Within BEEF-vdW, Au substituting for Ge in GeBi2Te4 in R-3m (1 in 4) (remark: doubtful: it includes the strain energy of another functional's geometry) is found to have a substitutional energy of 0.79 eV.

rhombohedral SrPdGa<sub>2</sub> (11-20) in R-3m (8.6 Å film) was studied in r2SCAN, where its surface energy γ equals 0.91 J/m^2.

Within PBEsol+SOC, neutral Ge on the Si site (site 4 of 4) in tetragonal ordered Sn<sub>0.0625</sub>Si<sub>0.4375</sub>Ge<sub>0.5</sub> in P-42m (32-atom cell, from the pure elements) (remark: doubtful: it includes the strain energy of another functional's geometry) is found to have a defect formation energy of -0.01 eV.

Ag substituting for Pd in Ca2PdCuP2 in P-6m2 (1 in 4) was studied in HSE06 (remark: doubtful), where its DOS within ~0.4 eV of E<sub>F</sub> equals 0.142 states/eV per atom.

hexagonal RuCu (11-20) in P-6m2 (7.8 Å film) was studied in PBEsol, where its work function Φ equals 4.61 eV.

A neutral native Ru interstitial in orthorhombic BaRu<sub>2</sub>Ge<sub>2</sub> in Fddd (30-atom cell, from the pure elements) was studied in rev-vdW-DF2 (remark: doubtful: it includes the strain energy of another functional's geometry), where its defect formation energy equals 2.85 eV.

monoclinic Sr<sub>2</sub>Pt<sub>2</sub>Sn (100) in C2/c (9.8 Å film) was studied in r2SCAN+SOC, where its work function Φ equals 2.66 eV.

Within LDA, monoclinic Ca<sub>2</sub>AgCu<sub>2</sub> (010) in C2/c (11.1 Å film) is found to have a DOS within ~0.2 eV of E<sub>F</sub> of 0.525 states/eV per atom.

In6AsP5 in P31m was studied in LDA (remark: doubtful: it includes the strain energy of another functional's geometry), where its formation energy per atom equals -0.20 eV per atom.

Within HSE06, monoclinic AgZnInSe<sub>3</sub> in Cm is found to have a unit-cell parameter a of 13.98 Å, a b-axis lattice constant of 4.176 Å, a c of 6.034 Å, a volumetric mass density of 5.489 g cm⁻³, an average nearest-neighbor distance ⟨d<sub>NN</sub>⟩ of 2.511 Å and an interaxial angle β in the conventional cell of 115.6 degrees.

In experiments on undoped YCuO2 (phase not stated), the optical gap is 3.5 eV. Ta at the Y position in delafossite YCuO<sub>2</sub> in R-3m (1 in 7) was studied in PBEsol+SOC (remark: doubtful: the moment doesn't fit the electron count, so bands are partly filled on this k-mesh), where its calculated widest band gap in the vicinity of the Fermi level equals 2.151 eV and its calculated occupied-unoccupied gap equals 0.000 eV.

Within r2SCAN, a neutral Sr-on-Ba antisite in Ba4SrCa3 in P4/mmm (32-atom cell, from the pure elements) is found to have a defect formation energy of -0.01 eV.

monoclinic ScBi<sub>2</sub>SbSe<sub>6</sub> in Cm was studied in rVV10, where its lowest zone-center optical phonon frequency (negative if imaginary) equals 42.34 1/cm.

Ta at the Y position in cubic Y<sub>3</sub>AlO in Pm-3m (1 in 24) was studied in BEEF-vdW, where its DOS within ~0.4 eV of E<sub>F</sub> equals 0.596 states/eV per atom.

Within MACE-MPA-0 (machine-learned potential), orthorhombic HfCoAl<sub>2</sub> (001) in Cmcm (16.5 Å film) is found to have a surface energy γ of 2.09 J/m^2.

Within PBEsol, tetragonal Cs<sub>3</sub>PtO<sub>4</sub> in I4/mmm is found to have an elastic stiffness coefficient c<sub>33</sub> of 37.11 GPa, an elastic stiffness coefficient c<sub>44</sub> of 10.04 GPa, a ν (Hill average) of 0.297, a speed of sound (longitudinal, polycrystalline) of 2.962 km/s, a polycrystalline shear wave velocity of 1.592 km/s and a Θ<sub>D</sub> (elastic) of 189.5 K.

The (100) surface of In2AlPSb2 in I-4m2 (8.8 Å film) was studied in HISS+SOC, where its calculated lowest direct band-gap energy E<sub>dir</sub> equals 1.629 eV.

Within r2SCAN, a neutral P vacancy (site 2 of 3) in GaAl5P6 in P-4m2 (48-atom cell, from the pure elements) is found to have a defect formation energy of 4.65 eV.

Within r2SCAN+rVV10, the (100) surface of Fe2PtNi in I4/mmm (5.5 Å film) is found to have a DOS within ~0.2 eV of E<sub>F</sub> of 0.907 states/eV per atom, a spin polarization near the Fermi level of -66.37 % and a maximum site-projected spin moment of 3.366 μ_B.

Within r2SCAN, orthorhombic CsAuTe (001) in Pmma (14.5 Å film) is found to have an E<sub>vac</sub> − E<sub>VBM</sub> of 3.58 eV.

Te at the I position in tetragonal RbKBrI in P4/mmm (1 in 8) was studied in LDA (remark: doubtful: it includes the strain energy of another functional's geometry), where its substitutional energy equals 3.52 eV.

Within MACE-MPA-0 (machine-learned potential), orthorhombic TiIrO<sub>4</sub> in Pmn2<sub>1</sub> (remark: without LO-TO splitting) is found to have a top zone-centre optical mode of 726 1/cm.

monoclinic BaAgSbSe<sub>3</sub> (110) in P2<sub>1</sub>/m (11.3 Å film) was studied in optPBE-vdW, where its calculated lowest direct band-gap energy E<sub>dir</sub> equals 1.202 eV.

monoclinic Ba<sub>4</sub>Cd<sub>2</sub>As<sub>3</sub>P in Cm was studied in MS-B86bl (remark: doubtful: it includes the strain energy of another functional's geometry), where its mixing energy relative to Ba<sub>2</sub>CdAs<sub>2</sub> and Ba<sub>2</sub>CdP<sub>2</sub> in the Ibam structure equals 1.338 meV per atom.

Within PBEsol, tetragonal Tl<sub>2</sub>MnSiSe<sub>4</sub> (100) in I-42m (7.9 Å film) (remark: not the ground state) is found to have a surface energy γ of 0.19 J/m^2.

Within BEEF-vdW, a neutral native F interstitial in trigonal Cs<sub>2</sub>CoS<sub>2</sub>F in P-3m1 (24-atom cell) is found to have a cell spin magnetic moment of 1.001 μ_B and a maximum site-projected spin moment of 0.119 μ_B.

Within HSE12s, rhombohedral Pd<sub>7</sub>Ag<sub>6</sub> (10-11) in R-3m (8.8 Å film) (remark: doubtful: it includes the strain energy of another functional's geometry) is found to have a surface energy γ of 0.98 J/m^2.

Within r2SCAN, tetragonal MgLaY (100) in I4mm (5.6 Å film) is found to have an average nearest-neighbor distance ⟨d<sub>NN</sub>⟩ of 3.320 Å, a slab thickness between the outermost nuclei of 4.075 Å and a smallest interatomic separation of 3.236 Å.

monoclinic LaPtGe<sub>3</sub> (100) in P2/m (12.7 Å film) was studied in HSE06 (remark: doubtful: it includes the strain energy of another functional's geometry), where its surface energy γ equals 1.09 J/m^2.

A (100) film of Th2NSbO (about 10 Å thick, with Zr for the outermost Th) was studied in PBEsol, where its work function Φ equals 3.47 eV.

The (001) surface of Au2Ag8Zn in C2/m (12.3 Å film) was studied in HSE06, where its calculated band gap equals 0.00 eV.

B at the C position (site 2 of 5) in trigonal ordered Ta<sub>0.2</sub>Nb<sub>1.8</sub>C in P3m1 (20% B) was studied in r2SCAN, where its unit-cell parameter a equals 3.139 Å, its c equals 24.98 Å, its average bond length at the dopant site (6 nearest neighbors) equals 2.243 Å and its ΔV/V (per-atom volumes) equals 0.876 %.